At the DFT-HSE06 level, BaNiO7P2 (P-1, #2) shows an electronic permittivity of 2.83, a refractive index of 1.68, a birefringence of 0.056, a reflectance below the gap of 0.065 and an electronic polarisability of 12.9 Å³ per formula unit. At the DFT-r2SCAN level, BF4Li (P3_121, #152) shows an elastic constant (C11) of 16.6 GPa, an elastic constant (C12) of 6.1 GPa, an elastic constant (C13) of 7.3 GPa, an elastic constant (C33) of 27.9 GPa, an elastic constant (C44) of 7.2 GPa and an elastic constant (C14) of 1.4 GPa.